According to a constant relaxation time in r2SCAN with spin-orbit coupling, Al4 Fe4 Nb3 Ru4 Ta1 (space group P-43m) (temperature: 300, doping: 20) has an n-type Seebeck coefficient S (CRTA, n = 10²⁰ cm⁻³, T = 300 K) of -76 uV/K and a p-type Seebeck coefficient S (CRTA, p = 10²⁰ cm⁻³, T = 300 K) of 154 uV/K.
At the a constant relaxation time in r2SCAN with spin-orbit coupling level, Te4 Th1 (space group P4/nbm) (temperature: 300, doping: 20) shows an n-type Seebeck coefficient S (CRTA, n = 10²⁰ cm⁻³, T = 300 K) of -291 uV/K and a p-type Seebeck coefficient S (CRTA, p = 10²⁰ cm⁻³, T = 300 K) of 120 uV/K.
According to a constant relaxation time in r2SCAN with spin-orbit coupling, As2 Ba1 Li4 (space group R-3m) (temperature: 300, doping: 20) has an n-type Seebeck coefficient S (CRTA, n = 10²⁰ cm⁻³, T = 300 K) of -132 uV/K and a p-type Seebeck coefficient S (CRTA, p = 10²⁰ cm⁻³, T = 300 K) of 117 uV/K.
According to Boltzmann transport at a constant relaxation time (r2SCAN's bands fitted to HSE06's, with spin-orbit coupling), Heusler Ru<sub>2</sub>TaAl (temperature: 300, bands: hse06, doping: 20) has an n-type Seebeck coefficient S (CRTA, n = 10²⁰ cm⁻³, T = 300 K) of -71 uV/K, an n-type conductivity mass at 300 K and a doping level of 10²⁰ cm⁻³ of 0.28 m0, a N<sub>v</sub>*K* for electrons (n = 10²⁰ cm⁻³, T = 300 K) of 2.6, a power factor S²σ at optimal electron doping at 300 K for a relaxation time of 10 fs of 6.0 μW/(cm K²), a peak thermoelectric power factor (PF) for electrons along the most favorable axis at 300 K with a constant relaxation time of 10 fs of 6.0 μW/(cm K²) and an n-type power factor anisotropy at 300 K (best-axis peak over worst-axis value at the same doping) of 1.0.
At the a constant relaxation time in r2SCAN with spin-orbit coupling level, Al1 Hf2 Ni2 Sb1 (space group I-42d) (temperature: 300, doping: 20) shows an n-type Seebeck coefficient S (CRTA, n = 10²⁰ cm⁻³, T = 300 K) of -172 uV/K and a p-type Seebeck coefficient S (CRTA, p = 10²⁰ cm⁻³, T = 300 K) of 277 uV/K.